First-principles data

AlGaNb2O8 (space group Cm) was studied in DFT-r2SCAN, where its energy of mixing from GaNbO4 and AlNbO4 in the C2/m structure equals 5.162 meV/atom.